Computed values

## wurtzite-phase AlN(0001) layer between two platinum (111) contacts held at the same potential, 8 cation planes thick, fcc Pt strained to fit the film, abrupt single-domain model, with 1/3 H added for each outermost cation at its top interface, polarized toward the top interface
RPBE on r2SCAN+rVV10 geometries results
remark: not checked against measurements; an electrode reconstructed; an electrode reconstructed in the reference capacitor; includes any change in the interface's reconstruction
interface hydrogenation energy with respect to the stoichiometric interface and H2 at 0 K, with no corrections applied: 0.47 eV per H added